First-principles data

We ran HSE06 on the (11-20) trigonal CaMg2PBi surface in P3m1 (6.7 Å thin film) and found that its avg. NN distance rNN is 2.710 Å, its geometric slab thickness excluding atomic radii is 5.299 Å and its separation of the closest pair of atoms is 2.528 Å.